First-principles data

r2SCAN predicts that AgAu5Zn4 in C2/m (remark: doubtful: the cell and its end members may not have kept one structure) has an energy of mixing ΔE$_{mix}$ (reference states: Au$_{3}$Zn$_{2}$ and Ag$_{3}$Zn$_{2}$, both in space group Immm) of -0.997 meV/atom.